## elementary step CH3C(C)CHC(CH)CH3* + * → CH3C(CH)CHC(C)CH2* + H* on Ru(10-15)
rev-vdW-DF2 results
remark: not checked against measurements
ΔE of reaction with adsorbates at infinite separation: -0.34 eV

## HCO* → CO* + H* on Al/Ir-terminated IrAl(110)
RPBE//rev-vdW-DF2 results
remark: not checked against measurements
ΔE of reaction with adsorbates at infinite separation: -1.27 eV